HfTi2NiPd3As4 (Pm, No. 6) was studied in r2SCAN meta-GGA, where its ω_p equals 0.96 eV, its Fermi velocity v_F (rms) equals 2.19 ×10⁵ m/s, its figure of merit ρ_0λ equals 127 ×10⁻¹⁶ Ω m², its minimum plasma frequency equals 0.73 eV, its largest principal value of ω_p equals 1.12 eV and its ρ × λ (best axis) equals 93.2 ×10⁻¹⁶ Ω m².
Within r2SCAN meta-GGA, CsSr2NpO5 (Immm) is found to have an electron effective mass m* of 30.00 m₀.